SnO2 [Pnma] | mBJ | computed bandgap energy: 3.51 eV [experimental value: SnO2 (phase not stated): band gap = 3.6 eV (macroscopic bulk)]
ZrTi2PdO [I4/mcm] | DFT (LDA) | DOS near EF (about ±0.2 eV): 0.848 states/eV per atom
vanadium indium nitride (V2InN) [R-3m, No. 166] | DFT-HSE06 | volume per atom: 13.0 Å^3/atom
CrRh4CuGa2 [P4/mmm] | r2SCAN+rVV10 | DOS near EF (about ±0.4 eV): 0.491 states/eV per atom | highest spin magnetic moment among all atomic sites: 2.675 μ_B
Be4Zn4S5Se3 [P3m1, No. 156] | DFT-PBEsol | birefringence (ne − no): 0.022
KAgPbF6 [P312] | DFT-r2SCAN | computed Eg (direct): 1.524 eV
magnesium zinc oxide (Mg4Zn3O7) [I4/mmm, No. 139], (001) in-plane biaxial strain of -1.5% | rigid-ion Morse (force field) | volume per atom: 9.2 Å^3/atom
BaPt2Ga2 intermetallic [I4/mmm, No. 139], in the unit cell of BaAu2Ga2 | DFT (LDA) | DOS near EF (about ±0.2 eV): 0.549 states/eV per atom
CoNiZn2 [P4/mmm] | RPA@PBEsol (remark: doubtful: it includes the strain energy of another functional's geometry) | E_f: -0.08 eV/atom
titanium diselenide [P63mc, No. 186], (0001) in-plane biaxial strain of -0.8% | HSE06+D3(BJ) | lowest zone-center optical phonon frequency (negative if imaginary): 30.34 cm-1
ordered Mo0.75W0.25Te2 [P-6m2, No. 187] | r2SCAN+rVV10 | largest normal-mode wavenumber at the simulation cell's Brillouin-zone center: 288.7 cm-1 | ΔH_mix relative to MoTe2 (P-6m2) and WTe2 (P-6m2): -1.032 meV/atom
Co2PtNi intermetallic [I4/mmm, No. 139], (100) in-plane biaxial strain of -3% | DFT-r2SCAN | DOS near EF (about ±0.2 eV): 0.744 states/eV per atom | average electron speed at the Fermi level: 4.058 10⁵ m/s | spin polarization ratio near the Fermi energy: -64.62 % | highest spin magnetic moment among all atomic sites: 2.089 μ_B | strain energy: 13.20 meV/atom | average in-plane stress (tensile positive): -6.356 GPa
carbon dioxide [P42/mnm, No. 136] | PBEsol+D3(BJ) | lowest zone-center optical phonon frequency (negative if imaginary): 119.6 cm-1
Ga3AlN2As2 [R3m, No. 160] | r2SCAN+rVV10 | volume per atom: 16.5 Å^3/atom
VSn [I4/mmm] | vdW-DF3-opt1 | volume per atom: 18.7 Å^3/atom
Sc5Ir [C2/m] | DFT-PBEsol | E_f: -0.35 eV/atom
MnPt5 [P4/mmm] | DFT-HSE06 (remark: not the ground state) | volume per atom: 15.2 Å^3/atom
SrFeCoSi2 [I-4m2], +2.25% biaxial strain in the (001) plane | DFT-HSE06 | lowest zone-center optical phonon frequency (negative if imaginary): 139.5 cm-1
Pd2Pt2Al intermetallic [C2/m, No. 12], in the unit cell of Ni2Pt2Al | DFT-PBEsol | DOS near EF (about ±0.2 eV): 0.738 states/eV per atom
Fe2Cu3 [I4/mmm] | DFT-PBEsol | lowest zone-center optical phonon frequency (negative if imaginary): 117.2 cm-1
L12 Ni3Ge [Pm-3m, No. 221], -0.8% [111] uniaxial strain | DFT-r2SCAN | volume per atom: 11.0 Å^3/atom
MgIn3 [I4/mmm], on the lattice of TiIn3 | DFT-r2SCAN | DOS near EF (about ±0.2 eV): 0.348 states/eV per atom | average electron speed at the Fermi level: 14.25 10⁵ m/s
sodium diselenide [P-1, No. 2] | DFT-r2SCAN | computed Eg (direct): 1.447 eV
magnesium mercury zinc telluride (MgHg2ZnTe4) [Pmm2, No. 25] | MACE-MPA-0 (machine-learned potential) | lowest zone-center optical phonon frequency (negative if imaginary): 27.47 cm-1
zinc hafnium nitride (ZnHfN2) [P3m1, No. 156] | PET-OMat-S (machine-learned potential) | E_f: -1.05 eV/atom
P2Se [P21/m, No. 11] | r2SCAN+D3(BJ) | volume per atom: 21.0 Å^3/atom
lanthanum yttrium oxide (La5YO9) [P3m1, No. 156] | PET-OMAD-S+D3(BJ) (machine-learned potential) (remark: doubtful: it relaxed to a cell whose proportions differ from the given one's by over 8%; without LO-TO splitting) | highest-frequency Γ mode without LO–TO splitting: 511 cm-1
ditantalum silicide [I4/mcm, No. 140] | MACE-MPA-0 (machine-learned potential) | lowest zone-center optical phonon frequency (negative if imaginary): 89.27 cm-1
TaFe4Pd intermetallic [F-43m, No. 216] | DFT-HSE06 | volume per atom: 13.7 Å^3/atom
Ni8Sn intermetallic [I4/mmm, No. 139], +3% biaxial strain in (001), no Poisson relaxation | DFT-r2SCAN | DOS near EF (about ±0.2 eV): 1.159 states/eV per atom | spin polarization ratio near the Fermi energy: -66.98 % | highest spin magnetic moment among all atomic sites: 0.687 μ_B | strain energy: 25.60 meV/atom | average in-plane stress (tensile positive): 10.91 GPa
LuInSe2 [Amm2] | DFT-HSE06 (remark: doubtful: the gap is so narrow that the bands may be inverted) | CBM effective mass: 0.13 m_0
CdLaYAl [F-43m] | DFT-r2SCAN | DOS near EF (about ±0.2 eV): 0.709 states/eV per atom | average electron speed at the Fermi level: 3.428 10⁵ m/s